- RbSnBrCl2 in P21/m: r2SCAN+rVV10 nearest neighbours (Sn–Cl) 2.49 Å, nearest neighbours (Sn–Br) 2.72 Å, nearest neighbours (Rb–Cl) 3.31 Å
- Rb4AgNp3O12 in Im-3m: r2SCAN+U nearest neighbours (Np–O) 1.91 Å, nearest neighbours (Ag–O) 2.40 Å, nearest neighbours (Rb–O) 3.05 Å